First-principles data

gaseous As(OH)(OiPr)2⁺, doublet, cation of: hydroxydiisopropoxyarsine
functional: ωB97X-D3(BJ)
Hirshfeld partial charge on arsenic: 0.69 e
total Hirshfeld charge on the hydroxido ligand: 0.02 e
least positive Hirshfeld charge on one isopropoxo ligand: 0.13 e
most positive Hirshfeld charge on one isopropoxo ligand: 0.16 e
Hirshfeld ρs(As): 0.44
Hirshfeld spin density on the hydroxide ligand: 0.14